Computed values

With PBEsol, we obtain for Mo2Al (I4/mcm) a resistivity at 300 K of 54 μΩ cm.
With HISS, we obtain for Mo3TeS8 (R-3m) a magnetic moment of 0.3 μB/atom.
With PBEsol+D3, we obtain for SrBe2As2 (I4/mmm, No. 139) (remark: doubtful: it includes the strain energy of another functional's geometry) a formation energy of -0.6 eV/atom.
With SevenNet-0 (machine-learned potential), we obtain for KHBr2 (I4/mcm, No. 140) a bulk modulus of 8 GPa.
With rVV10, we obtain for W3VGeSi7 (P4mm, No. 99) a density of states within about 0.4 eV of the Fermi level of 0.248 states/eV per atom.
With r2SCAN, we obtain for Ga2Te5 (I4/m, No. 87) (+2.4% biaxial strain in the (001) plane, other dimensions held) a mean distance to the nearest neighbour of 2.713 Å, a shortest distance from Ga to its first shell of neighbours of 2.656 Å and a longest distance from Ga to its first shell of neighbours of 2.656 Å.
With HSE06, we obtain for Cs2LiScCl6 (P-3m1, No. 164) (on the lattice of Cs2LiAlCl6) a computed smallest direct gap of 5.509 eV.
With r2SCAN, we obtain for ordered Sn0.1Ge0.2Si0.7 (R3m, No. 160) (remark: doubtful: the gap is so narrow that the bands may be crossed or inverted) a computed band gap of 0.1 eV.
Calculations on LiSc2BiO6 (R3) with LDA yield a mean electronic relative permittivity of 5.064, a long-wavelength refractive index (mean over directions) of 2.250 and a birefringence (extraordinary less ordinary index) of -0.074.
With r2SCAN, we obtain for FrBiBr6 (R-3, No. 148) (+2.25% biaxial strain in the (11-20) plane, other dimensions held) a computed smallest direct gap of 0.507 eV.
With r2SCAN, we obtain for bcc K (+2% biaxial strain in the (001) plane, other dimensions held) a resistivity from phonons at 300 K (in the basal plane) of 4.394 μΩ cm, a resistivity from phonons at 300 K (along c) of 4.333 μΩ cm, an electron-phonon coupling constant λ of 0.125 and an electrons' mean free path at 300 K of 53.97 nm. In experiments on unstrained K (Im-3m), the resistivity is 6.15 μΩ cm (DC), the resistivity is 6.29 μΩ cm (273 K, printed as conductivity) and the electron–phonon coupling constant is 0.13 (recommended thermodynamic lambda).
Calculations on SrSi2 (P-3m1, No. 164) with TPSS (remark: doubtful: it includes the strain energy of another functional's geometry) yield an energy relative to the I41/amd structure of 3.10 meV/atom.
Calculations on TiRhCu2 (P4/mmm, No. 123) with HSE06 (remark: without LO-TO splitting) yield a highest zone-center phonon of 246 cm-1.
With r2SCAN, we obtain for B2AsSb (R3m, No. 160) (+1.5% uniaxial strain along [1-100]) a computed band gap of 0.7 eV.
Calculations on ScZrTi2P2 (I4mm, No. 107) with TM yield a density of states within about 0.2 eV of the Fermi level of 0.720 states/eV per atom.
Calculations on Ti5Zn (P4/mmm, No. 123) with HISS+SOC yield a computed band gap of 0.0 eV.
Calculations on YPt2Au3 (Imm2, No. 44) with HSE06 yield a formation energy of -0.7 eV/atom.
With r2SCAN, we obtain for TiAuGa (F-43m, No. 216) an electron effective mass of 0.81 m_e.
With r2SCAN, we obtain for Ti4Pt3Cu (Pmmm, No. 47) a lowest optical phonon at the zone centre (negative if imaginary) of 32.09 cm⁻¹.
Calculations on AgInGeTe4 (I-4, No. 82) with PET-OMat-S (machine-learned potential) yield a formation energy of -0.2 eV/atom.
Calculations on Mn3Pd (Pm-3m, No. 221) with r2SCAN yield a magnetic moment of 2.8 μB/atom.
With rVV10, we obtain for WOCl4 (I4, No. 79) (remark: without LO-TO splitting) a highest zone-center phonon of 770 cm-1.
Calculations on BeCdGe2Bi4 (I-4, No. 82) (on the lattice of BeCdSn2Bi4) with PET-OMat-S (machine-learned potential) yield a lowest optical phonon at the zone centre (negative if imaginary) of 36.24 cm⁻¹.
With HSE06, we obtain for Li2BaO2 (P-3m1, No. 164) a density of 4.434 g/cm³, a mean distance to the nearest neighbour of 2.033 Å, a lattice constant a of 3.669 Å, a lattice constant c of 5.885 Å and a mean distance from the Li site to its 4 nearest neighbours of 2.149 Å.
With LDA, we obtain for Ge2SeTe (R3m) a volume of 25 Å³/atom.
Calculations on Ti2Cu2C (R-3m) (on the lattice of Ti2Au2C) with r2SCAN yield a density of states within about 0.2 eV of the Fermi level of 0.531 states/eV per atom, a Drude plasma energy (mean over directions) of 2.059 eV, a Drude plasma energy (in the basal plane) of 1.854 eV, a Drude plasma energy (along c) of 2.417 eV, a resistivity times mean free path, ρλ (mean over directions) of 30.82 10⁻¹⁶ Ω m² and a resistivity times mean free path, ρλ (in the basal plane) of 36.86 10⁻¹⁶ Ω m².
With HSE06, we obtain for NaPd2 (Fd-3m, No. 227) a bulk modulus of 83 GPa.
Calculations on MgZn2Se3 (P3m1) with r2SCAN yield a volume of 24 Å³/atom.
Calculations on ordered PbSe0.5S0.5 (C2/m, No. 12) with HSE06 yield a formation energy of -0.6 eV/atom.
Calculations on BaMg2O3 (Immm, No. 71) with r2SCAN yield a volume of 13 Å³/atom.
With MACE-MPA-0 (machine-learned potential), we obtain for K2CdSiO4 (I-4, No. 82) (remark: doubtful: it relaxed to a cell whose proportions differ from the given one's by over 8%) a bulk modulus of 54 GPa.
With r2SCAN, we obtain for NiAu2Zn (P4mm) a computed band gap of 0.0 eV.